Calculations on hexagonal Ga$_{2}$CuAgO$_{4}$(21$\bar{3}$0) (P$\bar{6}$m2) with r2SCAN yield a specific surface energy of 1.1 J m⁻².

With r2SCAN, we obtain for orthorhombic Au$_{2}$PdHf(100) (Pmmn) an electron work function of 4.7 eV.

Calculations on cubic PtBaGe (P2$_{1}$3) with r2SCAN yield an enthalpy of formation of -1.0 eV/atom.

Calculations on monoclinic Y$_{6}$As$_{5}$Se (C2/m) with r2SCAN yield a mean atomic volume of 25 A^3/atom.

Calculations on a neutral vacant Te site (Va$_{\mathrm{Te}}$) in orthorhombic ScGeTe$_{4}$ (Cmc2$_{1}$) (Te-rich) with r2SCAN+rVV10 yield an energy of formation of 0.8 eV.

With r2SCAN+rVV10, we obtain for tetragonal ordered AgIn$_{0.5}$Al$_{0.5}$Se$_{2}$ (I$\bar{4}$) a density of 5.40 g/cc, a formation energy with respect to competing phases of 1 meV atom⁻¹ and an atomization energy per atom of 3.55 eV/atom.

With r2SCAN, we obtain for HfGa8C7 (R-3m) a rigidity modulus of 118 GPa and an E of 283 GPa.

Calculations on the (112) surface of PmZn2Al2 (I4/mmm) with RPBE yield a RPBE ΔE$_{ads}$(*N) of -0.54 eV.

Calculations on monoclinic Ni$_{3}$O$_{5}$H$_{4}$ (C2/m) with r2SCAN+U (remark: the magnetic order is undecided) yield a magnetic moment per atom of 0.0 μ_B/atom.

Calculations on Ba2GaGe (Amm2) with r2SCAN+rVV10 yield an elongation of the equilibrium morphology of 1.13, a flatness of the equilibrium crystal habit of 1.56, a Wulff area fraction of the main facet family of 41 %, an average surface energy of the equilibrium crystal shape of 0.55 J m⁻², an energy of formation for a particle 5 nanometres in size of -0.465 eV/atom and an equilibrium morphology sphericity of 0.86.

Calculations on CdZnSi2P4 (I-4) with r2SCAN yield a rigidity modulus of 50 GPa and an E of 126 GPa.

Calculations on Cs3TaO4 (Pnma) with DD-RSH-CAM with spin-orbit coupling yield an offset of the lowest direct gap above the band gap calculated with DD-RSH-CAM of 0.00 eV.